Task: estimate the GGA-PBEsol result for orthorhombic Cr2FeCo3Ga2C2 [Fmmm].
Answer: net magnetization 0.6 μB/atom

Task: estimate the GGA-PBEsol result for tetragonal CrMn2Ni [P4/mmm] (uniaxial strain ∥ [100]: +0.75%) (remark: doubtful).
Answer: net magnetization 1.1 μB/atom

Q: What does DFT-LDA give for cubic manganese disulphide [Pa-3]?
A: The net magnetization is 0.3 μB/atom.

Q: What does r2SCAN meta-GGA give for tetragonal CaCoMnGe2 [I-4m2]?
A: The net magnetization is 0.9 μB/atom.